At the r2SCAN on HSE06 geometries level, a pair made of a titanium substitutional on silicon and a nitrogen substitutional on carbon in 4H-silicon carbide [P6<sub>3</sub>mc] (4H polytype, charge 0, spin 1/2, on the hexagonal site of C and the quasi-cubic site of Si, about Cs symmetry, nucleus: Si with 1 N at 1.83 Å and 3 C at 1.86 to 1.89 Å, 3.0 Å from the atom with the most spin) (remark: the isotropic part lacks core polarization) shows an isotropic hyperfine interaction with the ²⁹Si nucleus of -26.0 MHz and an anisotropic ²⁹Si hyperfine constant b (A∥ = a + 2b) of -0.45 MHz.